Computed values

| formula | symmetry | case | theory | average outward displacement of the defect's nearest neighbors [Å] | maximum change in position of a host atom [Å] |
|---|---|---|---|---|---|
| tetradymite-type Bi₂Se₂Te | - | neutral Se vacancy (V_Se), 35-atom cell | r²SCAN+D3(BJ) | -0.111 | 0.133 |
| Ag₄SSe | Amm2 | neutral antisite Ag on the Se sublattice (Ag_Se), 24-atom cell | GGA-PBE | -0.025 | 0.758 |
| Zr₂CSn MAX phase | - | neutral C vacancy (V_C), 32-atom cell | r²SCAN | 0.074 | 0.076 |
| Sc₄In₃N₇ | C2/m | neutral In vacancy (V_In) (site 2 of 2), 28-atom cell | r²SCAN | 0.125 | 0.157 |
| Ga3Al2As2Sb3 | Cm | neutral Sb-on-Al antisite (next to 4 Sb), 30-atom cell | r²SCAN | 0.249 | 0.376 |
| Ti₂CN | Pmm2 | neutral antisite C on the N sublattice (C_N), 32-atom cell | GGA-PBE | 0.006 | 0.025 |
| Ga3P2As | P3m1 | neutral Ga vacancy (next to 1 As and 3 P), 24-atom cell | GGA-PBEsol | -0.225 | 0.407 |
| WMoSe₃Te | P3m1 | neutral Se vacancy (V_Se) (site 2 of 6), 36-atom cell | PBE+D3(BJ) | 0.074 | 0.159 |
| Ag₂Ti₂SiGe | Pmn2₁ | neutral antisite Ti on the Ag sublattice (Ti_Ag) (next to 2 Ag, 3 Ge, 1 Si and 6 Ti), 24-atom cell | r²SCAN | -0.033 | 0.091 |
| SiGe₅N₈ | R3̄m | neutral N vacancy (V_N) (next to 3 Ge and 1 Si), 28-atom cell | GGA-PBEsol | -0.005 | 0.162 |
| Mg₄ZnO₅ | R3̄m | neutral Zn vacancy (V_Zn), 40-atom cell | GGA-PBEsol | 0.076 | 0.097 |
| Sn₃Ge₄Si₅ | P3m1 | neutral Si vacancy (V_Si) (site 4 of 5), 36-atom cell | GGA-PBEsol | -0.172 | 0.435 |
| B20 CoSi | P2₁3 | neutral Si vacancy (V_Si), 32-atom cell | GGA-PBE | -0.018 | 0.087 |
| HfZrCN | R3m | neutral antisite N on the C sublattice (N_C), under +2% of biaxial strain in the (0001) plane, 28-atom cell | GGA-PBE | 0.017 | 0.019 |
| ZrTi₃Mo₄Si₈ | C2 | neutral antisite Ti on the Mo sublattice (Ti_Mo) (next to 6 Si), 32-atom cell | GGA-PBEsol | 0.051 | 0.081 |
| Ti₄Si₃Ge | Fmmm | neutral Ge vacancy (V_Ge), 32-atom cell | GGA-PBE | -0.055 | 0.102 |